CuAuMn (I4mm, tetragonal) was studied in PET-OMat-S (machine-learned potential), where its shear modulus (Hill average) equals 31.07 GPa, its Young's modulus (Hill average) equals 85.86 GPa, its elastic constant C11 equals 126.2 GPa, its elastic constant C12 equals 122.9 GPa, its elastic constant C13 equals 103.3 GPa and its elastic constant C33 equals 187.6 GPa.

Fe2Co7Pt3 (Cm) was studied in SevenNet-0 (machine-learned potential), where its shear modulus (Hill average) equals 57.45 GPa, its Young's modulus (Hill average) equals 157.3 GPa, its Poisson's ratio (Hill average) equals 0.369, its longitudinal speed of sound in a polycrystal equals 4.708 km/s, its transverse speed of sound in a polycrystal equals 2.143 km/s and its elastic Debye temperature equals 311.8 K.